When the reaction Zn-O + NH3 → Zn-NH2 + H-O of one molecule with one Zn-O bond in amorphous InGaZnO4 (at one 1.97 Å bond picked as typical, with the attacked Zn bonded to 5 O, and the leaving O to 1 Ga, 1 Zn and 1 In at angles of 99° and 126° to the bond) is calculated with PBE0-D3(BJ) on r2SCAN+rVV10 geometries (remark: not checked against measurements; a learned potential made the glass; other bonds change too; the search is unsure in glasses with a metal), the energy of the molecule beside the bond before it reacts (relative to the free gas and the empty glass) is 0.72 eV.